DFT results

Pb4HfTi3O12 in R-3m; HSE06; calculated band gap 0.0 eV
Zn2AuGaSe4 in I-42m; HSE06; calculated band gap 1.3 eV
In3SeS3 in R-3m; r²SCAN+rVV10; calculated band gap 0.0 eV
calcium metagermanate wollastonite in P-1; HSE06; calculated band gap 5.4 eV
RaGe2Te3Se2 in Fd-3m; G0W0 with spin-orbit coupling; calculated band gap 1.6 eV
Ca2Mg(CO3)3 in Cc; DD-r²SCANH; calculated band gap 9.7 eV
CeNI in P4/nmm; r²SCAN+rVV10; calculated band gap 1.4 eV
BeB2CN4 in I-42m; HSE06; calculated band gap 5.6 eV